Calculated properties

Compound; Case; Functional; Remark; O K-edge absorption threshold (taken at a cross-section of 0.25 Mb) [eV]; E_centroid (O K-edge XAS, 528–548 eV) [eV]; Location of the 1st of 5 maxima in the O K-edge absorption cross-section [eV]; O K-edge absorption peak energy (2nd of 5 peaks) [eV]; Energy of the 3rd of 5 peaks in the O K-edge XAS spectrum [eV]; Energy of the 4th of 5 peaks in the oxygen K-edge X-ray absorption spectrum [eV]
amorphous InGaZnO4; "O atom (neighbours Ga at 1.81 Å (which has 4 O), Zn at 1.96 Å (4 O), Zn at 1.96 Å (4 O); 2.81 Å from the defect) at an O vacancy (charge 0; the missing O was bonded to 1 In, 1 Ga and 2 Zn; nearest metals In at 1.7 Å, Ga at 1.7 Å, Zn at 2.4 Å, Zn at 2.8 Å and In at 3.6 Å), 1 eV broadening, energy scale calibrated to ZnO's measured peak"; r²SCAN with a full core hole; "such values missed their lab check; a learned potential made the glass"; 531.75; 538.81; 533.0; 535.5; 538.9; 540.5